Formula	Symmetry	Case	experiment	Functional	Remark	Result
Pt2Sn3S8Se2	P3m1, trigonal	neutral sulfur vacancy (V_S) (site 3 of 8), 60-atom cell, from the pure elements	-	r2SCAN+D3(BJ)	-	energy of formation 2.14 eV
Heusler InCu2Zr	-	(1 1 0) surface plane, 4.5 Å film	-	SG4	-	density of electronic states g(E) within roughly 0.2 eV on either side of the Fermi level 0.737 states/eV per atom
Mg4CuZn	I422	(100) surface, 16.4 Å film	-	r2SCAN+D3(BJ)	doubtful	density of electronic states g(E) within roughly 0.2 eV on either side of the Fermi level 0.397 states/eV per atom
Ru6Pd	C2/m, monoclinic	-	-	WC	-	density of electronic states g(E) within roughly 0.4 eV on either side of the Fermi level 1.111 states/eV per atom
Al3Zn	C2/m, monoclinic	(0 1 0) surface plane, 5.6 Å film	-	vdW-DF3-opt1	-	density of electronic states g(E) within roughly 0.2 eV on either side of the Fermi level 0.464 states/eV per atom
Al3Cu4	R3m, rhombohedral	(11-20) surface plane, 4.1 Å film	bulk Al3Cu4 (monoclinic): band gap 0 eV (metallic, no gap)	HSE06	-	calculated band gap E_g 0.00 eV
Pd4Ge	Cmmm, orthorhombic	neutral palladium vacancy (V_Pd) (next to 2 Ge and 9 Pd), 30-atom cell	-	PBEsol	-	density of electronic states g(E) within roughly 0.4 eV on either side of the Fermi level 0.493 states/eV per atom
Al6ZrSc2	P6/mmm, hexagonal	tantalum-on-zirconium substitution (Ta_Zr), 1 in 6	-	PBEsol	-	density of electronic states g(E) within roughly 0.4 eV on either side of the Fermi level 0.396 states/eV per atom
Cu4MoTaTi6	I4/mmm, tetragonal	-	-	vdW-DF3-opt2	-	atomic volume 14.9 Å³/atom
alpha-Rb2Te	Pnma, orthorhombic	(0 1 0) surface plane, 5.5 Å film	Rb2Te (phase not stated): electron affinity 0.5 eV	HISS	-	electron affinity (EA) 0.86 eV
CoTiGe	-	(10-10) film, about 10 Å thick (on the ordered crystal's own axes)	-	PBEsol	-	density of electronic states g(E) within roughly 0.2 eV on either side of the Fermi level 1.094 states/eV per atom
WTa3HfC5	I4mm, tetragonal	(1 1 0) surface plane, 8.9 Å film	-	PBEsol	-	density of electronic states g(E) within roughly 0.2 eV on either side of the Fermi level 0.340 states/eV per atom
Rh5FeMg4	P4/mmm, tetragonal	-	-	PBEsol	-	density of electronic states g(E) within roughly 0.2 eV on either side of the Fermi level 0.580 states/eV per atom; DOS spin polarization near E_F 8.34 %; polycrystalline shear modulus in the Voigt-Reuss-Hill approximation 71.29 GPa; aggregate Young's modulus Y (VRH) 183.1 GPa; elastic constant C11 213.6 GPa; elastic constant C12 114.9 GPa
Rh2La	P63/mmc, hexagonal	(10-10) surface plane, 9.3 Å film	-	r2SCAN+SOC	-	density of electronic states g(E) within roughly 0.2 eV on either side of the Fermi level 0.872 states/eV per atom
InZn3Hf2	Fmmm, orthorhombic	neutral hafnium vacancy (V_Hf) (next to 2 Hf, 4 In and 8 Zn), 36-atom cell	-	N12	-	density of electronic states g(E) within roughly 0.4 eV on either side of the Fermi level 0.540 states/eV per atom
InSiTe3	-	neutral tellurium vacancy (V_Te) in a sheet, 30-atom cell, from the pure elements	-	HSE06	doubtful: it includes the strain energy of another functional's geometry	energy of formation 1.55 eV
BiAu4Pd4	-	(100) film, about 9 Å thick (on the ordered crystal's own axes)	-	LDA	-	E_vac − E_F 4.88 eV
V2Sr2BaO8	R3m, rhombohedral	-	-	HSE06	doubtful: the cell and its end members may not have kept one structure	energy of mixing ΔE_mix (reference states: Ba3V2O8 and Sr3V2O8, both in space group R-3m) 15.37 meV atom⁻¹
Mn2CuS4	I41/amd, tetragonal	germanium-on-manganese substitution (Ge_Mn), 1 in 8	-	r2SCAN	-	density of electronic states g(E) within roughly 0.4 eV on either side of the Fermi level 0.373 states/eV per atom; DOS spin polarization near E_F 75.03 %; M_tot per cell 24.35 Bohr magnetons; maximum site-projected spin moment 3.677 Bohr magnetons
CdCaBaSb2	Cmc21, orthorhombic	(1 0 0) surface plane, 9.4 Å film	-	PET-OMat-S (machine-learned potential)	-	γ_surf 0.57 J m-2
In2AsSb	I-42d, tetragonal	sulfur-on-arsenic substitution (S_As), 1 in 8	-	PBEsol	-	substitutional energy -0.14 eV
Y2RbCsSe4	P-6m2, hexagonal	(11-20) surface plane, 10.4 Å film	-	HSE06	-	nearest-neighbor distance averaged over all atoms 2.942 angstrom; film thickness (nucleus to nucleus) 9.855 angstrom; shortest interatomic distance 2.711 angstrom
Ba2CN2Br2	C2/m, monoclinic	(0 1 0) surface plane, 6.9 Å film	-	PBEsol	-	γ_surf 0.34 J m-2
Ti3Ta2C4	C2/m	Nb substituting for Ta, 1 in 6	-	HSE06	-	density of electronic states g(E) within roughly 0.4 eV on either side of the Fermi level 0.261 states/eV per atom